At the r2SCAN level, interstitial H near the interface of SiO2 on relaxed Si0.75Ge0.25(001) (in Si₀.₇₅Ge₀.₂₅, 0.2 Å from interface 1, bonds to 2 Si in charge state +1, to 1 Si in charge state -1) (remark: one site in one model; its depth differs with its charge; the same calculation in HSE06 missed its lab check) shows a thermodynamic charge-state transition energy (+1/-1) from the valence band top of Si₀.₇₅Ge₀.₂₅ of 0.49 eV. According to HISS, N on Si's site near the interface of pseudomorphic Si0.75Ge0.25 on Si(001) (depth 2.4 Å in Si₀.₇₅Ge₀.₂₅ from interface 1, 4 Si nearest neighbours) (remark: one site in one model; the same calculation in HSE06 missed its lab check) has a thermodynamic charge-state transition energy (+1/0) from the valence band top of Si₀.₇₅Ge₀.₂₅ of 0.18 eV and a thermodynamic charge-state transition energy (0/-1) from the valence band top of Si₀.₇₅Ge₀.₂₅ of 0.89 eV. At the HSE06 level, a vacancy on the Ge site near the interface of HfO₂/SiO₂ on Si₀.₇₅Ge₀.₂₅(001) pseudomorphic to Si (IF 4, lower (001) Si₀.₇₅Ge₀.₂₅ face against SiO₂, depth 7.3 Å in Si₀.₇₅Ge₀.₂₅, NN: 1 Ge, 3 Si) (remark: one site in one model; one charge is only metastable; a nearby site is lower; a lower state of another sort isn't counted; the defect moves or rebonds away from this site; not converged with the cell's size; this method missed its lab check) shows a thermodynamic charge-state transition energy (+1/0) from the valence band top of Si₀.₇₅Ge₀.₂₅ of -0.04 eV, a (+1/0) charge transition level below the CBM of Si₀.₇₅Ge₀.₂₅ of 0.95 eV, an ε(+1/0) − E_VBM, a-HfO₂ of 3.44 eV, a (+1/0) charge transition level below the CBM of amorphous HfO₂ of 2.12 eV, an ε(+1/0) − E_VBM, a-SiO₂ of 4.01 eV and a (+1/0) charge transition level below the CBM of amorphous SiO₂ of 3.47 eV.